Simulation summary

Compound; Symmetry; System; Functional; Remark; Result
Mg2Pb2SnS5; R3m, rhombohedral; (11-20) surface, 3.9 Å thin film; vdW-DF2; -; ionization potential (IP) 5.46 eV
SrCa3Zn8; Cm; neutral Zn vacancy (site 2 of 4), 36-atom cell; BEEF-vdW; -; density of states N(E) averaged over approximately EF ± 0.4 eV 0.566 states/eV per atom
HfRh2Al5; I4/mmm; neutral Rh vacancy, 40-atom cell; DFT-r2SCAN; -; "mean radial shift ⟨Δr⟩ of the defect's first neighbours (negative if inward) -0.034 Å; maximum host-atom displacement Δr_max 0.126 Å"
Ti3Ir2NiSi3; P-62m, hexagonal; -; DFT-PBEsol; -; bulk modulus K 212 GPa
ordered Hg0.2Zn0.8S0.4Te0.6; R3m, rhombohedral; neutral sulfur vacancy (V_S) (site 1 of 2), 40-atom simulation cell, with respect to the elemental phases; DFT-HSE06; doubtful: it includes the strain energy of another functional's geometry; formation energy E_f 3.66 eV
Sr4IrO6; R-3c, rhombohedral; tin-for-iridium substitution (Sn_Ir), 1-in-4 replacement; DFT (LDA); doubtful: it includes the strain energy of another functional's geometry; ΔE_sub -2.02 eV
GeBi2S2Te2; R3m, rhombohedral; -; r2SCAN+rVV10; -; calculated minimum direct band gap 0.967 eV
pentamolybdenum trisilicide; C2/c, monoclinic; iron-for-silicon substitution (Fe_Si) (next to 8 Mo and 2 Si), 1-in-12 replacement; DFT-r2SCAN; -; "unit-cell edge length a 10.81 Å; b-axis length 9.653 Å; lattice constant c 4.866 Å; average bond length at the dopant site (10 nearest neighbors) 2.532 Å; atomic volume change ΔΩ/Ω0 -0.271 %"
GdCd2; P6/mmm, hexagonal; -; DFT-PBEsol; -; mean atomic volume 23.6 Å³/atom
Mg2CoRhSi; Pmc21, orthorhombic; -; MACE-MPA-0 (machine-learned potential); -; "isotropic aggregate VS 2.774 km/s; Debye temperature derived from elastic moduli 374.5 K"
Zr2VSe6; R-3, rhombohedral; nanosheet, 2 layers thick; HISS; doubtful; electron affinity 5.72 eV
TiNiP; Pnma; (001) surface, 6.9 Å film; DFT-r2SCAN; -; "average nearest-neighbor distance ⟨dNN⟩ 2.327 Å; slab thickness between the outermost nuclei 5.677 Å; smallest interatomic separation 2.199 Å"
rubidium calcium chloride; R3c, rhombohedral; (11-20) surface, 7.5 Å thin film; PET-OMat-S+D3(BJ) (machine-learned potential); -; specific surface energy 0.34 J/m^2
TiVO4; Pmma; (110) surface, 7.9 Å film; DFT-HSE06; doubtful: it includes the strain energy of another functional's geometry; specific surface energy 1.10 J/m^2
dibarium trisilicate; P21/c, monoclinic; (001) surface, 13.9 Å thin film; vdW-DF2; -; electron affinity 2.97 eV
AuTlS2; P4/mbm, tetragonal; gallium-for-thallium substitution (Ga_Tl), 1-in-8 replacement; SCAN+rVV10; doubtful: it includes the strain energy of another functional's geometry; ΔE_sub 0.90 eV